Simulation summary

individual Al atom on the (100) surface of Ag by RPBE (remark: the same calculation in r2SCAN+rVV10 missed its lab check on barriers) => minimum activation energy for surface diffusion by hopping 0.530 eV, activation energy for adatom exchange with a surface atom 0.212 eV
clean monoclinic HfO$_2$($\bar{1}$11), reaction NH3 → NH2* + H* (dissociative adsorption), 1.31 nm² surface cell by HSE06-D3(BJ)//r²SCAN+rVV10 => calculated band gap of the thin slab before the reaction step (surface states included) 5.62 eV, E$_{HOMO}$ (slab, vs. vacuum, before reaction) -7.55 eV, lowest unoccupied orbital energy of the unreacted slab on the vacuum scale -1.94 eV, calculated E$_{LUMO}$ − E$_{HOMO}$ of the thin slab in the TS configuration (surface states counted) 5.18 eV, calculated thin-slab E$_g$ including surface states in the adsorbed-product state 4.82 eV
an extra Ge atom in amorphous SiO2 with one OH group to six Si, charge 0, mean over cells by PBEsol on r²SCAN geometries (remark: not checked against measurements; the glass is a bond-switching model) => migration barrier over 10 Å from the lowest-energy site 2.74 eV
amorphous In-Ga-Zn oxide (In:Ga:Zn = 1:2:1), O atom (bonded to 1 In, 1 Ga and 1 Zn; 3.28 Å from the defect) at an O vacancy with one H 3.9 Å away (charge -1; as H on metal; the missing O was bonded to 1 In, 2 Ga and 1 Zn; the metals nearest to the vacant site are Ga at 1.8 Å, In at 2.0 Å, In at 2.2 Å, Zn at 2.5 Å and In at 3.2 Å) by LAK on r²SCAN geometries (remark: such values missed their lab check; a learned potential made the glass; the structure isn't a minimum in HSE06; metals trap two of the electrons, and in HSE06 such forms are almost never as stable as charge +1) => ¹⁷O C_Q 4.64 MHz
single Cl-for-O substitution in a low-density model of amorphous InGaZnO$_4$ at 5.53 g/cm³, O position, pre-defect bond distances (Å): 2.07 (Zn), 2.09 (In), 2.15 (In), 2.17 (Zn) by HSE06 (relaxed in HSE06) (remark: a learned potential made the glass; not checked against measurements; one site in one model; one of its charges may have a lower form; includes a lasting rearrangement of the glass) => transition level (1+/1−) below E$_c$ -0.41 eV
wurtzite AlN [P63mc], Ca on Al's site next to interstitial H, net spin 1 μB at charge -1 and 0 μB at charge -2 by r2SCAN meta-GGA (remark: one charge is never the lowest (negative U); the pair isn't bound at some charges; this method missed its lab check) => double acceptor level (1−/2−) above E$_v$ 2.32 eV, double acceptor level (1−/2−) below E$_c$ 2.58 eV
amorphous indium gallium zinc oxide with an atomic ratio of In:Ga:Zn = 2:3:1, O atom (neighbours Ga at 1.84 Å (which has 4 O), Ga at 1.87 Å (4 O), In at 2.17 Å (5 O); 2.86 Å from the defect) at an O vacancy (charge +2; the missing O was bonded to 2 Ga and 1 Zn; nearest metals Zn at 2.2 Å, In at 2.5 Å, Ga at 2.7 Å, Ga at 3.0 Å and Zn at 3.2 Å), spectral broadening 1 eV, measured ZnO peak used as the energy calibration standard by LAK with a full core hole on r²SCAN geometries (remark: such values missed their lab check; a learned potential made the glass) => O K-edge onset energy (σ = 0.25 Mb) 532.75 eV, centroid energy of the O K-edge absorption spectrum between 528 and 548 eV 538.36 eV, O K-edge XAS peak position (1st of 3 peaks) 534.5 eV, O K-edge absorption peak energy (2nd of 3 peaks) 543.1 eV, O K-edge XANES peak position (peak 3 of 3) 545.5 eV
gas-phase dissociative ionization e⁻ + CoCp(PH3) → Co(PH3)⁺ + Cp + 2 e⁻ by CCSD(T)//ωB97X-D3(BJ) (remark: not checked against measurements; a large triples correction) => thermodynamic threshold energy at 0 K 10.25 eV